[r2SCAN meta-GGA] tetragonal Ta4N5 (space group I4/m), Ta-site Os (Os(Ta)): Bader charge on Os = 1.09 e, μ(Os) = 0 Bohr magnetons, defect relaxation volume = -0.6 Å3, shortest Os-N interatomic distance = 2.15 angstrom, shortest Os-Ta interatomic distance = 2.79 angstrom